Calculated properties

Within r²SCAN+U, Ca3Ni2Ge3O12 (C2/c, monoclinic) is found to have a ΔE_f of -2.20 eV atom⁻¹.

Within r²SCANh, Sr2Nb2O7 (Cmcm) is found to have a ΔE_f of -3.21 eV atom⁻¹.

Ho3ONSe2 (C2/m, monoclinic) was studied in r²SCAN+rVV10, where its ΔE_f equals -2.65 eV atom⁻¹.

Cs2Mg3Te4 (Ibam) was studied in r²SCAN+rVV10, where its ΔE_f equals -1.23 eV atom⁻¹.

Within r²SCAN+U, InV3O8 (P1, triclinic) is found to have a ΔE_f of -2.25 eV atom⁻¹.

KTl(CN)4 (I4_1/a, tetragonal) was studied in r²SCAN+rVV10, where its ΔE_f equals 0.34 eV atom⁻¹.

Within r2SCAN, UMoC2 (Pnma, orthorhombic) is found to have a ΔE_f of -0.38 eV atom⁻¹.

Within r2SCAN, Nb3Al2C (P4_132, cubic) is found to have a ΔE_f of -0.56 eV atom⁻¹.

SmTe (Pm-3m, cubic) was studied in HSE06, where its ΔE_f equals -1.50 eV atom⁻¹.

Within r2SCAN, NdCdGa (P-62m, hexagonal) is found to have a ΔE_f of -0.61 eV atom⁻¹.

Within PBE0, MgHfO3 (R3c, rhombohedral) is found to have a ΔE_f of -3.29 eV atom⁻¹.

Within r²SCAN+rVV10, AgIn2AsSe2 (I-4m2, tetragonal) is found to have a ΔE_f of -0.44 eV atom⁻¹.

Within r²SCAN+rVV10, InSb2Te (P-3m1, trigonal) is found to have a ΔE_f of -0.19 eV atom⁻¹.

Within r2SCAN, YNiSi2 (Cmcm, orthorhombic) is found to have a ΔE_f of -0.87 eV atom⁻¹.

Sr8PdN4 (R-3m, rhombohedral) was studied in r²SCAN+rVV10, where its ΔE_f equals -0.69 eV atom⁻¹.

Y6IrS5 (C2/m, monoclinic) was studied in r2SCAN, where its ΔE_f equals -2.05 eV atom⁻¹.

BiMoO4 (Cmcm, orthorhombic) was studied in r2SCAN, where its ΔE_f equals -1.83 eV atom⁻¹.

Within r²SCAN+rVV10, Tl2Ag2GeTe4 (P2/c, monoclinic) is found to have a ΔE_f of -0.05 eV atom⁻¹.

Within r2SCAN, Al3S4 (Fd-3m, cubic) is found to have a ΔE_f of -1.05 eV atom⁻¹.

Within r²SCAN+rVV10, ScTiSn (P4/nmm, tetragonal) is found to have a ΔE_f of -0.61 eV atom⁻¹.

NbSiO4 (I41/amd) was studied in r2SCAN, where its ΔE_f equals -2.81 eV atom⁻¹.

Within vdW-DF-cx, Ca2LaIr (Pnma, orthorhombic) is found to have a ΔE_f of -0.35 eV atom⁻¹.

Within r2SCAN, LaNiTeO6 (C2) is found to have a ΔE_f of -1.94 eV atom⁻¹.

Within r2SCAN, SrCa(O2)2 (C2) is found to have a ΔE_f of -2.11 eV atom⁻¹.

Within r2SCAN, monoclinic UFeGe is found to have a ΔE_f of -0.31 eV atom⁻¹.

Within r²SCAN+U, Cu2CdO4 (I4_1/amd, tetragonal) is found to have a ΔE_f of -0.78 eV atom⁻¹.

ScHf3N4 (Pm-3m, cubic) was studied in r2SCAN, where its ΔE_f equals -2.03 eV atom⁻¹.

SnGe2O6 (Pbcn, orthorhombic) was studied in r2SCAN, where its ΔE_f equals -1.80 eV atom⁻¹.

Within r²SCAN+rVV10, Sr3AlSb3 (Cmce, orthorhombic) is found to have a ΔE_f of -1.08 eV atom⁻¹.

Hf4BN2 (C2/m, monoclinic) was studied in r2SCAN, where its ΔE_f equals -1.33 eV atom⁻¹.

Ba3Ru2TaO9 (P6_3/mmc, hexagonal) was studied in r2SCAN, where its ΔE_f equals -2.53 eV atom⁻¹.

marcasite-type RuN2 was studied in r2SCAN, where its ΔE_f equals 0.26 eV atom⁻¹.